{"formula": "clean β-Si3N4(0001) surface", "case": "surface N atom (bonded to 3 Si; level with the surface's top heavy atom; one of 3 alike)", "xc": "r2SCAN on r2SCAN+rVV10 geometries", "remark": "the surface is metastable, as it has a lower form", "Bader atomic charge q(N) in the electronic ground state [e]": -2.28, "net Bader charge of the core-ionized nitrogen atom, core-hole charge included [e]": -1.74}
{"formula": "OH-terminated α-cristobalite SiO2(101) bearing 4.9 single Si–OH groups per square nanometer", "case": "N atom (in C12H29HfN3; bonded to 2 C and Hf; N-C 1.38 to 1.46 Å, N-Hf 2.10 Å) of the adsorbed product of the step O-Hf(NEt2)3* + H → O-Hf(NEt2)2(NEtCHMe)* + H2 (earlier: Hf(NEt2)4 binds at O-H and loses NEt2 as HNEt2), θ = 0.61 nm⁻²", "xc": "r2SCAN on r2SCAN+rVV10 geometries", "remark": "the product may have lower forms", "Bader atomic charge q(N) in the electronic ground state [e]": -1.32, "net Bader charge of the core-ionized nitrogen atom, core-hole charge included [e]": -1.21, "ground-state local spin moment of N [μB]": 0.11, "spin magnetic moment localised on the nitrogen site with the core-level vacancy present [μB]": 0.07, "adsorbate's uptake of Bader electrons in response to core ionisation (overstates the charge transfer)": 0.14}
{"formula": "wurtzite GaN", "case": "nitrogen vacancy defect complexed with a tin-on-gallium substitution, in the q = +2 charge state", "xc": "DFT (r2SCAN)", "remark": "the vacancy's electrons may be shared out unevenly", "mean Bader charge on 2 N atoms at 3.7 Å from the defect centre [e]": -1.59, "mean Bader charge on 2 N atoms at 3.9 Å from the defect centre [e]": -1.59}
{"formula": "bare Ru(0001) surface", "case": "N atom (bonded to N) of intact adsorbed N2, θ = 0.99 nm⁻²", "xc": "r2SCAN on r2SCAN+rVV10 geometries", "Bader atomic charge q(N) in the electronic ground state [e]": 0.33, "net Bader charge of the core-ionized nitrogen atom, core-hole charge included [e]": -0.65, "adsorbate's uptake of Bader electrons in response to core ionisation (overstates the charge transfer)": 1.01}
{"formula": "AlN(0001) with 75% NH2 and 25% NH3 on the top-layer Al sites", "case": "surface N atom (bonded to 3 H and Al; donating 3 H bonds to N; level with the surface's top heavy atom; one of 3 alike)", "xc": "r2SCAN on r2SCAN+rVV10 geometries", "remark": "the slab has an unscreened polarization field", "Bader atomic charge q(N) in the electronic ground state [e]": -1.55, "net Bader charge of the core-ionized nitrogen atom, core-hole charge included [e]": -1.45}